Simulation summary

Task: estimate the r2SCAN+SOC result for V substituting for Ti in Ti3Pt in Pm-3n (1 in 24) (remark: doubtful: it includes the strain energy of another functional's geometry).
Answer: energy of substitution 0.16 eV

Task: estimate the PBEsol result for Al on the Sn site (site 1 of 3) in Ba2Ir3AgSn4 in C222 (1 in 12).
Answer: energy of substitution 0.00 eV

Task: estimate the r²SCAN result for Zr on the Ta site (site 3 of 3) in Ta5W4Mo in P4/mmm (1 in 20).
Answer: energy of substitution 0.86 eV

Q: What does HSE06+D3(BJ) give for Zn on the Nb site in 1T-NbS2 in P-3m1 (1 in 9)?
A: The energy of substitution is 2.81 eV.

Task: estimate the HSE06 result for Te substituting for Sb in NaMgSb in P4/nmm (1 in 16).
Answer: energy of substitution 0.06 eV

Q: What does HSE06 give for Se on the Br site (4-fold site) in Cs2Li3Br5 in C2/m (1 in 15)?
A: The energy of substitution is 2.61 eV.

Task: estimate the r²SCAN result for Si on the In site (8-fold site) in In10Sn4Bi in I4/m (1 in 20) (remark: doubtful).
Answer: energy of substitution 1.12 eV

Q: What does PET-OMat-S (machine-learned potential) give for Ti on the vanadium site (site 2 of 2) in V2WMoSi8 in P2/m (1 in 4)?
A: The energy of substitution is 0.08 eV.

Q: What does HSE06 give for Lu on the Ca site in ilmenite-type CaSnO3 (1 in 8) (remark: doubtful: it includes the strain energy of another functional's geometry)?
A: The energy of substitution is 0.47 eV.

Task: estimate the HSE06 result for B on the Si site (site 3 of 9) in Sn7Si9 in Cm (1 in 27) (remark: doubtful: it includes the strain energy of another functional's geometry).
Answer: energy of substitution 0.64 eV

Task: estimate the PET-OMat-S (machine-learned potential) result for Ni on the Au site in L12 AuCu3 (1 in 8).
Answer: energy of substitution 0.29 eV

Q: What does r2SCAN+rVV10 give for Au on the Pd site in LuPdAs in P31m (1 in 9)?
A: The energy of substitution is 1.19 eV.

Q: What does PBEsol give for Zr on the Hf site (site 3 of 3) in Hf5Ti2C7 in P-1 (1 in 10)?
A: The energy of substitution is 0.17 eV.

Task: estimate the r2SCAN+rVV10 result for Cr on the Mn site in Sr2MnS2F2 in P-4m2 (1 in 4).
Answer: energy of substitution 1.26 eV

Task: estimate the HSE06 result for Ca on the La site in MgLaPd2Ga in I-4m2 (1 in 5).
Answer: energy of substitution 0.50 eV

Task: estimate the PBEsol result for Te on the Sb site (next to 4 Ga) in Ga5AlAs4Sb2 in P3m1 (1 in 8) (remark: doubtful).
Answer: energy of substitution 0.01 eV

Task: estimate the MACE-MPA-0 (machine-learned potential) result for Li on the Ag site in WPt6Ag in P4/mmm (1 in 4).
Answer: energy of substitution -1.47 eV

Task: estimate the BEEF-vdW result for H on the F site in BaSrAg2Te2F2 in P4mm (1 in 8) (remark: doubtful: it includes the strain energy of another functional's geometry).
Answer: energy of substitution 5.21 eV

Q: What does BEEF-vdW give for Zn on the Sn site in Ti4C2GeSn in P-6m2 (1 in 4)?
A: The energy of substitution is -0.14 eV.

Q: What does MACE-MPA-0 (machine-learned potential) give for In on the Cd site (site 3 of 4) in Cd4Zn4Se7Te in P3m1 (1 in 12)?
A: The energy of substitution is 0.34 eV.

Q: What does PET-OMat-S (machine-learned potential) give for Cu on the Zn site in a sheet of ZnIn2Se4 (1 in 4)?
A: The energy of substitution is 1.41 eV.

Q: What does r²SCAN give for Pb on the Al site in IrCuAl2 in Fm-3m (1 in 16) (remark: doubtful)?
A: The energy of substitution is 3.48 eV.

Q: What does vdW-DF give for Ge on the O site (1-fold site) in alpha-V2O5 in Pmmn (1 in 20) (remark: doubtful: it includes the strain energy of another functional's geometry)?
A: The energy of substitution is 3.13 eV.

Q: What does MS1 give for Ca on the Ga site (site 2 of 2) in SrGa4O7 in C2/c (1 in 8) (remark: doubtful: it includes the strain energy of another functional's geometry)?
A: The energy of substitution is 0.85 eV.

Task: estimate the MACE-MPA-0 (machine-learned potential) result for Sn substituting for In (next to 4 Ag and 6 Au) in Au3Ag2In3 in C2/m (1 in 9).
Answer: energy of substitution 0.18 eV

Q: What does HSE06 give for Ag on the Cu site in Pt3CuAl2 in P4/mmm (1 in 4)?
A: The energy of substitution is 0.42 eV.

Q: What does TM give for In on the Ag site (6-fold site) in Zr3Ag3S8 in R-3m (1 in 6) (remark: doubtful: it includes the strain energy of another functional's geometry)?
A: The energy of substitution is -2.40 eV.

Q: What does PBEsol give for W substituting for Sn in Ti2Sn in P63/mmc (1 in 12) (remark: doubtful)?
A: The energy of substitution is 1.33 eV.

Task: estimate the PET-OMat-S (machine-learned potential) result for Cu substituting for Cr in Hf2CrSi2 in P4/mbm (1 in 6).
Answer: energy of substitution 0.08 eV

Q: What does r2SCAN+rVV10 give for Ir on the Co site (3-fold site) in Rb5Co2O4 in P-1 (1 in 8) (remark: doubtful: it includes the strain energy of another functional's geometry)?
A: The energy of substitution is 1.83 eV.

Q: What does HSE06 give for Si on the Ga site in FeNiGa2 in P4/mmm (1 in 16) (remark: doubtful: it includes the strain energy of another functional's geometry)?
A: The energy of substitution is -0.14 eV.

Q: What does LDA give for Cl on the O site in LaTiO3 in R-3c (1 in 18) (remark: doubtful: it includes the strain energy of another functional's geometry)?
A: The energy of substitution is 4.63 eV.